Computed values

r²SCAN-D4//ωB97X-D3(BJ) run on post-reaction complex in the gas-phase reaction of Al(CH₃)₃ with Si(OH)(OSiH₃)₃ to give Al(CH₃)₂(OH) and Si(CH₃)(OSiH₃)₃, singlet; second reactant: a molecular model of a lone silanol; surface modeled: silica (remark: not checked against measurements) finished: enthalpy change from the free reactants at 298 K = -122.1 kJ/mol
ωB97M-V//ωB97X-D3(BJ) run on product complex of the gas-phase abstraction Ru(dmpd)2 + OH → Ru(CH3C(CH2)CHC(CH2)CH2)(dmpd) + H2O, doublet; dmpd: 2,4-dimethylpentadienyl (remark: not checked against measurements) finished: enthalpy change from the free reactants at 298 K = -114.0 kJ/mol
ωB97M-V//ωB97X-D3(BJ) run on pre-reaction complex of the gas-phase oxidative addition Mo(CO)₅ + HCl → MoHCl(CO)₅, spin-zero state (remark: not checked against measurements) finished: enthalpy change from the free reactants at 298 K = -53.4 kJ/mol
r²SCAN-D4//ωB97X-D3(BJ) run on exit-channel complex of the gas-phase ScBr₃ + AlCl₃ → ScBr₂Cl + AlBrCl₂ ligand exchange, spin-zero state (remark: not checked against measurements) finished: enthalpy change from the free reactants at 298 K = -158.7 kJ/mol
PBE0-D3(BJ)//ωB97X-D3(BJ) run on reactant-side complex (gas-phase insertion, InCl₃ + SiF₂ → In(SiClF₂)Cl₂), spin-zero state (remark: not checked against measurements) finished: enthalpy change from the free reactants at 298 K = -51.1 kJ/mol
PW6B95-D3(BJ)//ωB97X-D3(BJ) run on the product complex of the gas-phase silylation Ni(acac)2 + SiH4 → Ni(SiH3)(acac) + Hacac, triplet; Hacac: acetylacetone (enol), acac: acetylacetonate (remark: not checked against measurements; a ground state's spin is unsure) finished: enthalpy change from the free reactants at 298 K = 84.4 kJ/mol
PW6B95-D3(BJ)//ωB97X-D3(BJ) run on pre-reaction complex of the gas-phase oxidative addition RhCl(PF₃) + HI → RhHClI(PF₃), triplet state (remark: not checked against measurements) finished: enthalpy change from the free reactants at 298 K = -52.2 kJ/mol
PW6B95-D3(BJ)//ωB97X-D3(BJ) run on reactant complex of the gas-phase oxidative addition NbCp(CO)3 + HCl → NbHCpCl(CO)3, spin-zero state (remark: not checked against measurements) finished: enthalpy change from the free reactants at 298 K = -52.4 kJ/mol
PBE0-D3(BJ)//ωB97X-D3(BJ) run on initial complex formed between ZrCl₄ and HCOOH in the gas phase before protolytic cleavage to Zr(HCOO)Cl₃ and HCl, spin-zero state (remark: not checked against measurements) finished: enthalpy change from the free reactants at 298 K = -70.7 kJ/mol
r²SCAN-D4//ωB97X-D3(BJ) run on the reactant complex of the gas-phase abstraction Al(CH3)3 + Cl → Al(CH2)(CH3)2 + HCl, doublet (remark: not checked against measurements) finished: enthalpy change from the free reactants at 298 K = -220.7 kJ/mol
PW6B95-D3(BJ)//ωB97X-D3(BJ) run on exit-channel complex of the gas-phase InF₃ + AlCl₃ → InClF₂ + AlCl₂F ligand exchange, spin-zero state (remark: not checked against measurements) finished: enthalpy change from the free reactants at 298 K = -295.9 kJ/mol
PBE0-D3(BJ)//ωB97X-D3(BJ) run on product complex of the gas-phase reaction Ru(EtCp)2 + Si(NH2)4 → Ru(NHSi(NH2)3)(EtCp) + EtCpH, singlet; second reactant: a molecular model of an amino group; surface modeled: silicon nitride; EtCpH: 1-ethylcyclopentadiene (remark: not checked against measurements) finished: enthalpy change from the free reactants at 298 K = 150.5 kJ/mol
PW6B95-D3(BJ)//ωB97X-D3(BJ) run on the reactant complex of the gas-phase reaction HN(CH3)2 + cyclo[OSiH2OSiH2] → CH3N(CH3)SiH2OSiH2OH, singlet; second reactant: a molecular model of a siloxane ring of two Si; surface modeled: silica (remark: not checked against measurements) finished: enthalpy change from the free reactants at 298 K = -63.7 kJ/mol
PBE0-D3(BJ)//ωB97X-D3(BJ) run on reactant complex of the gas-phase reaction Al(CH3CH(CH3)O)(CH3)2 + Si(OOH)(OSiH3)3 → Al(OOSi(OSiH3)3)(CH3CH(CH3)O)(CH3) + CH4, singlet; second reactant: a molecular model of a hydroperoxide; surface modeled: silica (remark: not checked against measurements) finished: enthalpy change from the free reactants at 298 K = -97.9 kJ/mol
r²SCAN-D4//ωB97X-D3(BJ) run on initial complex formed between SiH₂Cl₂ and HN(CH₃)₂ in the gas phase before protolytic cleavage to SiH₂ClN(CH₃)₂ and HCl, spin-zero state (remark: not checked against measurements) finished: enthalpy change from the free reactants at 298 K = -36.7 kJ/mol
PBE0-D3(BJ)//ωB97X-D3(BJ) run on entrance-channel complex of the gas-phase HfI₄ + SiH(OSiH₃)₃ → HfHI₃ + SiI(OSiH₃)₃ reaction, singlet; second reactant: a molecular model of a hydride; surface modeled: silica (remark: not checked against measurements) finished: enthalpy change from the free reactants at 298 K = -38.5 kJ/mol